Simulation summary

Within PBEsol, CaPtAl4 in Cmcm is found to have a calculated bandgap energy of 0.0 eV.
Within r2SCAN, iron at the cobalt position (next to 6 Co, 2 Pd and 4 Pt) in Co5Pt2Pd in I4/mmm (substituted fraction x = 1/20) is found to have a density of electronic states g(E) within roughly 0.4 eV on either side of the Fermi level of 0.810 states/eV per atom, a spin polarization near the Fermi level of -67.95 % and a highest spin magnetic moment among all atomic sites of 3.298 Bohr magnetons.
Niobium at the tungsten position in WVO4 in P-42_1m (Nb doping level: 25%) was studied in HSE06 (remark: doubtful: the cells may be in different spin or electronic states, so their differences needn't come from the stated change), where its net spin magnetic moment per cell equals 11 Bohr magnetons.
Neutral silicon on the gallium site (4-fold site) in La2Au4Ga3Si in P-4m2 (supercell of 30 atoms) was studied in HSEsol, where its density of electronic states g(E) within roughly 0.4 eV on either side of the Fermi level equals 0.397 states/eV per atom.
Within BEEF-vdW, a two-dimensional crystal of tritin tetroxide in P2_1/c (1L nanosheet) is found to have an IP of 5.5 eV.
Within HSE06, the (100) facet of IrNi4 in I4/m (t_film = 8.4 Å) is found to have a density of electronic states g(E) within roughly 0.2 eV on either side of the Fermi level of 0.247 states/eV per atom, a spin polarization near the Fermi level of -3.82 % and a highest spin magnetic moment among all atomic sites of 1.112 Bohr magnetons.
Within LDA, yttrium arsenate in P6_222 is found to have a calculated bandgap energy of 4.2 eV.
Within r2SCAN, TiTaCo6 in Pmm2 (remark: doubtful) is found to have a cell parameter a of 4.174 angstrom, a b-axis length of 4.942 angstrom, a c-axis length of 4.681 angstrom, a density of 10.02 g/cm^3, an average nearest-neighbor distance of 2.425 angstrom and a mean bond length at the Ta site for 12-fold coordination of 2.617 angstrom.
Within r²SCAN+rVV10, HCoOCl in P63mc is found to have a magnetic moment per atom of 0.8 μB per atom.
A neutral In-on-La antisite in La2Zn3InAl4 in P-4m2 (30-atom cell) was studied in r2SCAN, where its mean radial displacement of the defect's first coordination shell (positive outward) equals 0.005 angstrom and its max. displacement of host atoms equals 0.121 angstrom.
Within r2SCAN, the (10-10) facet of SrAu2AgAl2 in P-3m1 (t_film = 11.5 Å) is found to have a vacuum work function of 4.3 eV.
Lead at the zinc position in monoclinic zinc molybdate (substituted fraction x = 1/8) was studied in r2SCAN, where its substitution energy equals 1.6 eV.
The (100) facet of Rb2TiCl4Br2 in I4/mmm (t_film = 10.7 Å) was studied in LDA, where its IP equals 6.7 eV.
The (010) facet of CaMnF6 in C2/m (t_film = 11.4 Å) was studied in HSE06 (remark: doubtful: the result may have an error that comes from the set-up or the analysis), where its highest spin magnetic moment among all atomic sites equals 2.627 Bohr magnetons.
Gallium at the indium position in PdCu4In in F-43m (substituted fraction x = 1/4) was studied in r²SCAN+SOC, where its density of electronic states g(E) within roughly 0.4 eV on either side of the Fermi level equals 0.352 states/eV per atom.
TiCoSi in P-62m was studied in rMS-RPBEl (remark: doubtful: the average over energy may be far from the value at the Fermi level itself, and can even change the other way), where its density of electronic states g(E) within roughly 0.4 eV on either side of the Fermi level equals 0.638 states/eV per atom.